DFT results

## HfAgAu₄ (space group C2/m)
DFT (r2SCAN) results
volume: 18.0 Å³ per atom

## Li₆Mn₂O₅F₂ (space group P1)
r2SCAN+U results
volume: 9.3 Å³ per atom

## HfTi3C2S2 (space group P3m1)
DFT (r2SCAN) results
nearest neighbours (Ti–C): 2.17 Å
nearest neighbours (Hf–C): 2.25 Å
nearest neighbours (Ti–S): 2.52 Å

## AcCrUO₆ (space group P-31c)
r2SCAN+U results
electrons per atom (filled shells, U 6d): 1.7
band centre from the valence band top (filled shells, U 6d): -4.21 eV
electrons per atom (filled shells, U 5f): 2.4
band centre from the valence band top (filled shells, U 5f): -2.60 eV
electrons per atom (filled shells, O 2p): 4.6
band centre from the valence band top (filled shells, O 2p): -3.02 eV